* W2NbS4Se2 (Cm), sheet, 1 layer: optB88-vdW (remark: doubtful) density of states at the Fermi level 0.461 states/eV per atom
* cobalt, film with its surfaces parallel to the (111) planes, about 10 Å thick, with Fe for the outermost Co: DFT (PBEsol) density of states at the Fermi level 1.527 states/eV per atom, spin polarisation near the Fermi level -65.32 %, largest spin moment on one atom 2.303 μB